r2SCAN+rVV10 with HSE06 band edges run on tetragonal CuInSe2 (101)/tetragonal CdSnP2 (101) heterojunction, coincidence cell 2 (remark: this method missed its lab check) finished: valence offset (film less substrate) = -0.28 eV, conduction offset (film less substrate) = -0.74 eV